DFT results

rutile GeO2, vacancy–F complex (VGe–FO), charge -2, spin 1/2, about Cs symmetry, nucleus: Ge with 6 O at 1.75 to 1.98 Å, 4.32 Å from the atom with the most spin / HSE06 / germanium-73 quadrupole coupling constant (QCC) 25.2 MHz / EFG asymmetry parameter η 0.73 / Voronoi atomic spin population ρ -0.001 electrons
α-quartz SiO2 (space group P3221, No. 154), Ge at the Si position (GeSi), charge -1, spin 1/2, about C1 symmetry, nucleus: Ge with 4 O at 1.80 to 1.92 Å, part of the defect and with the most spin / r2SCAN on HSE06 geometries (remark: a lower, rearranged state exists) / germanium-73 quadrupole coupling constant (QCC) 34.5 MHz / Voronoi atomic spin population ρ 0.446 electrons